Calculated properties

HSE run on trigonal Al2C3N3Ti8 (P3m1, no. 156) finished: ΔE_f = -1.27 eV atom⁻¹
r²SCAN+rVV10 run on rhombohedral O12V6W (R-3, no. 148) (remark: doubtful: it includes the strain energy of another functional's geometry) finished: ΔE_f = -2.59 eV atom⁻¹
HSE run on MnNi2Zn (I4/mmm) (remark: doubtful: it includes the strain energy of another functional's geometry) finished: ΔE_f = -0.24 eV atom⁻¹
GGA-PBEsol run on tetragonal Ag6As5Ba2 (I4/mmm, no. 139) finished: ΔE_f = -0.37 eV atom⁻¹
vdW-DF-cx run on monoclinic Mg6SeTe5 (C2/m, no. 12) (remark: doubtful: it includes the strain energy of another functional's geometry) finished: ΔE_f = -0.93 eV atom⁻¹
r²SCAN+D3(BJ)-ATM+SOC run on tetragonal AuI4K5 (I4/mmm, no. 139) (remark: doubtful: it includes the strain energy of another functional's geometry) finished: ΔE_f = -1.52 eV atom⁻¹
GGA-PBEsol run on tetragonal Hg2I4Rb2Sn (I4/mmm, no. 139) finished: ΔE_f = -0.94 eV atom⁻¹
r²SCAN run on KScTe4 (P4/nbm) finished: ΔE_f = -0.96 eV atom⁻¹
HSE run on rhombohedral F6PdSr (R-3m, no. 166) finished: ΔE_f = -2.42 eV atom⁻¹
MACE-MPA-0+D3(BJ) (machine-learned potential) run on monoclinic Hf2KLaO6 (C2/m, no. 12) finished: ΔE_f = -3.38 eV atom⁻¹
MS-B86bl run on rhombohedral Cu2NiRh (R-3m, no. 166) (remark: doubtful: it includes the strain energy of another functional's geometry) finished: ΔE_f = 0.08 eV atom⁻¹
HSE run on orthorhombic magnesium orthostannate (Pbam, no. 55) finished: ΔE_f = -2.29 eV atom⁻¹